| crystal | space group | system | method | remark | result |
|---|---|---|---|---|---|
| orthorhombic GeSi5 | #44 | pressurized to 2 GPa | LDA | - | volume 19.5 Å³/atom |
| tetragonal InBP2 | #115 | biaxially strained by +3% in the (001) plane | LAK | - | volume 19.2 Å³/atom |
| tetragonal BaFe2As2 | I4/mmm | -1.5% biaxial strain in the (001) plane, other dimensions held | PBE | doubtful | density of states within about 0.2 eV of the Fermi level 0.690 states/eV per atom; energy relative to the unstrained cell 5.706 meV/atom; mean in-plane stress, positive in tension -3.084 GPa |
| Li4Fe4As3Bi | P4mm | - | MACE-MPA-0 (machine-learned potential) | - | elastic constant C44 22.99 GPa |
| monoclinic Cd2Cr4O9F2 | #12 | - | PBE+U | - | formation energy -1.92 eV/atom |
| cubic Si4GeC3 | #215 | +1% [111] uniaxial strain, lateral dimensions fixed | SevenNet-l3i5 (machine-learned potential) | - | energy relative to the unstrained cell 0.950 meV/atom; uniaxial stress, positive in tension 2.348 GPa |
| tetragonal ScYN2 | #123 | lattice fixed to that of ScInN2 | SevenNet-l3i5 (machine-learned potential) | - | elastic constant C44 116.3 GPa |
| Ti4Co5Ni | P4/mmm | +1% biaxial strain in the (110) plane | r2SCAN | doubtful | energy relative to the unstrained cell 2.401 meV/atom; mean in-plane stress, positive in tension 3.164 GPa |
| trigonal GaVC2 | #156 | +3% axial strain in the [0001] direction | r2SCAN | doubtful: it relaxed to a cell whose proportions differ from the given one's by over 8% | density of states within about 0.2 eV of the Fermi level 0.243 states/eV per atom; energy relative to the unstrained cell 3.479 meV/atom; uniaxial stress, positive in tension 3.200 GPa |
| tetragonal Pb2F2ClBr | #99 | -1.5% axial strain in the [100] direction | PBE | - | volume 22.4 Å³/atom |
| trigonal AgAuCuSn | #156 | biaxially strained by -2% in the (0001) plane | PBEsol | - | calculated band gap 0.00 eV |
| rhombohedral Hf2Si3C5 | #160 | - | rev-vdW-DF2 | - | density 6.644 g/cm³; mean distance to the nearest neighbour 1.852 Å; lattice constant a 3.066 Å; lattice constant c 46.16 Å; mean distance from the Hf site to its first shell of neighbours 2.087 Å |